Computed values

According to HSE06, LaNiAgGa (space group No. 160) has a calculated band gap of 0.00 eV. According to PET-OMat-S (machine-learned potential), Rb₃Li₂I₅ (space group No. 71) has a formation enthalpy of -1.47 eV atom⁻¹. According to PBEsol, Ag₂HgGeS₄ (space group No. 121) (-1% biaxial strain in the (001) plane) has a volume per atom of 22.3 Å³/atom. According to SevenNet-l3i5+D3(BJ) (machine-learned potential), Sr2CdO3 (space group I4/mmm) has a second-order elastic constant C44 of 48.45 GPa, an isotropic Poisson ratio (VRH) of 0.252, a polycrystalline longitudinal sound velocity of 5.236 km s⁻¹, a transverse elastic wave velocity in the polycrystal of 3.013 km s⁻¹ and a Debye temperature derived from elastic moduli of 395.9 K.